Formula	Symmetry	Theory	Resistivity at 300 K [μΩ cm]
YAgCu	I4mm, No. 107	GGA-PBEsol	13.1